Calculated properties

| compound | space group | functional | result |
|---|---|---|---|
| AuSn2 | R-3m | r²SCAN | imaginary part of the interband dielectric function at 3 eV 12; imaginary part of the interband dielectric function at 5 eV 4.2 |
| NaRe2O2Cl6 | Immm | r2SCAN+rVV10 | imaginary part of the interband dielectric function at 0.5 eV 0.10; imaginary part of the interband dielectric function at 0.75 eV 1.6; imaginary part of the interband dielectric function at 1 eV 1.9; imaginary part of the interband dielectric function at 1.25 eV 0.11; imaginary part of the interband dielectric function at 1.5 eV 0.07; imaginary part of the interband dielectric function at 2 eV 0.20 |
| MgZrPtGa | F$\bar{4}$3m | r²SCAN | imaginary part of the interband dielectric function at 0.5 eV 6.7; imaginary part of the interband dielectric function at 0.75 eV 12; imaginary part of the interband dielectric function at 1 eV 34; imaginary part of the interband dielectric function at 1.25 eV 35; imaginary part of the interband dielectric function at 1.5 eV 21; imaginary part of the interband dielectric function at 2 eV 14 |
| La2Pd4Pt2Si | I4/mmm | r²SCAN | imaginary part of the interband dielectric function at 0.5 eV 88; imaginary part of the interband dielectric function at 0.75 eV 45; imaginary part of the interband dielectric function at 1 eV 33; imaginary part of the interband dielectric function at 1.25 eV 29; imaginary part of the interband dielectric function at 1.5 eV 25; imaginary part of the interband dielectric function at 2 eV 16 |
| CaIrBi$_2$ | P4/nmm | r2SCAN+rVV10 | imaginary part of the interband dielectric function at 0.5 eV 50; imaginary part of the interband dielectric function at 0.75 eV 35; imaginary part of the interband dielectric function at 1 eV 32; imaginary part of the interband dielectric function at 1.25 eV 23; imaginary part of the interband dielectric function at 1.5 eV 17; imaginary part of the interband dielectric function at 2 eV 19 |
| YMg2Zn | F-43m | r²SCAN | imaginary part of the interband dielectric function at 3 eV 17; imaginary part of the interband dielectric function at 5 eV 4.4 |
| BaY$_2$Mg$_3$ | P4/mmm | r²SCAN | imaginary part of the interband dielectric function at 3 eV 7.5; imaginary part of the interband dielectric function at 5 eV 4.6 |
| Hf2CoNi | P4/mmm | r²SCAN | imaginary part of the interband dielectric function at 0.5 eV 83; imaginary part of the interband dielectric function at 0.75 eV 53; imaginary part of the interband dielectric function at 1 eV 31; imaginary part of the interband dielectric function at 1.25 eV 22; imaginary part of the interband dielectric function at 1.5 eV 17; imaginary part of the interband dielectric function at 2 eV 14 |
| MgZrAu$_2$ | Fm$\bar{3}$m | r²SCAN | imaginary part of the interband dielectric function at 0.5 eV 36; imaginary part of the interband dielectric function at 0.75 eV 33; imaginary part of the interband dielectric function at 1 eV 27; imaginary part of the interband dielectric function at 1.25 eV 24; imaginary part of the interband dielectric function at 1.5 eV 15; imaginary part of the interband dielectric function at 2 eV 12 |
| Mg$_3$Ag$_4$Zn$_4$ | I4/mmm | r²SCAN | imaginary part of the interband dielectric function at 3 eV 11; imaginary part of the interband dielectric function at 5 eV 2.2 |
| Sn5As4Se | C2/m | r²SCAN | imaginary part of the interband dielectric function at 0.5 eV 65; imaginary part of the interband dielectric function at 0.75 eV 16; imaginary part of the interband dielectric function at 1 eV 7.2; imaginary part of the interband dielectric function at 1.25 eV 6.4; imaginary part of the interband dielectric function at 1.5 eV 14; imaginary part of the interband dielectric function at 2 eV 45 |
| BaCu4Sb2 | R-3m | r²SCAN | imaginary part of the interband dielectric function at 3 eV 13; imaginary part of the interband dielectric function at 5 eV 7.6 |
| Sr$_6$Sn$_2$NS | Fm$\bar{3}$m | r2SCAN+rVV10 | imaginary part of the interband dielectric function at 0.5 eV 8.7; imaginary part of the interband dielectric function at 0.75 eV 4.0; imaginary part of the interband dielectric function at 1 eV 2.0; imaginary part of the interband dielectric function at 1.25 eV 0.86; imaginary part of the interband dielectric function at 1.5 eV 1.1; imaginary part of the interband dielectric function at 2 eV 4.1 |
| TiTa$_3$Nb$_3$ | P2$_1$/m | r²SCAN | imaginary part of the interband dielectric function at 3 eV 17; imaginary part of the interband dielectric function at 5 eV 19 |
| La$_2$Ni$_3$PdSn$_4$ | P$\bar{4}$m2 | r²SCAN | imaginary part of the interband dielectric function at 3 eV 9.3; imaginary part of the interband dielectric function at 5 eV 7.5 |
| stannite Cu2HgSnSe4 | I-42m | r²SCAN | imaginary part of the interband dielectric function at 3 eV 4.9; imaginary part of the interband dielectric function at 5 eV 7.7 |
| WPdPt | Imm2 | r²SCAN | imaginary part of the interband dielectric function at 0.5 eV 31; imaginary part of the interband dielectric function at 0.75 eV 25; imaginary part of the interband dielectric function at 1 eV 30; imaginary part of the interband dielectric function at 1.25 eV 38; imaginary part of the interband dielectric function at 1.5 eV 33; imaginary part of the interband dielectric function at 2 eV 28 |
| BaY$_2$Pt$_9$ | R$\bar{3}$m | r²SCAN | imaginary part of the interband dielectric function at 3 eV 15; imaginary part of the interband dielectric function at 5 eV 5.7 |
| SrGa$_2$Sb$_2$ | R$\bar{3}$m | r2SCAN+rVV10 | imaginary part of the interband dielectric function at 3 eV 17; imaginary part of the interband dielectric function at 5 eV 8.8 |
| Y4HfAs5 | I4/m | r²SCAN | imaginary part of the interband dielectric function at 3 eV 11; imaginary part of the interband dielectric function at 5 eV 9.0 |
| Sc$_2$PBr$_2$ | P$\bar{3}$m1 | r2SCAN+rVV10 | imaginary part of the interband dielectric function at 0.5 eV 0.01; imaginary part of the interband dielectric function at 0.75 eV 0.19; imaginary part of the interband dielectric function at 1 eV 0.22; imaginary part of the interband dielectric function at 1.25 eV 0.12; imaginary part of the interband dielectric function at 1.5 eV 0.13; imaginary part of the interband dielectric function at 2 eV 5.1 |
| SrAg$_2$Sb$_2$ | P4/nmm | r2SCAN+rVV10 | imaginary part of the interband dielectric function at 3 eV 16; imaginary part of the interband dielectric function at 5 eV 6.0 |
| Zr$_2$V$_3$Fe | R$\bar{3}$m | r²SCAN | imaginary part of the interband dielectric function at 0.5 eV 64; imaginary part of the interband dielectric function at 0.75 eV 53; imaginary part of the interband dielectric function at 1 eV 45; imaginary part of the interband dielectric function at 1.25 eV 45; imaginary part of the interband dielectric function at 1.5 eV 43; imaginary part of the interband dielectric function at 2 eV 30 |
| Ag$_2$Au$_3$Zn$_2$ | Immm | r²SCAN | imaginary part of the interband dielectric function at 0.5 eV 75; imaginary part of the interband dielectric function at 0.75 eV 46; imaginary part of the interband dielectric function at 1 eV 27; imaginary part of the interband dielectric function at 1.25 eV 18; imaginary part of the interband dielectric function at 1.5 eV 13; imaginary part of the interband dielectric function at 2 eV 10 |